Calculated properties

At the HSE06 ΔSCF on r2SCAN+rVV10 geometries level, a Sn atom (bonded to 4 Cl, and to 2 O of the surface) of intact adsorbed SnCl4 on amorphous HfO2 with 6.7 OH per nm² (coverage 0.84 per nm²) (remark: not checked against measurements; one small patch, and a learned potential made the glass) shows a XPS chemical shift of Sn 3d5/2 vs. Sn bonded to 4 Cl in SnCl4(g) of -2.97 eV.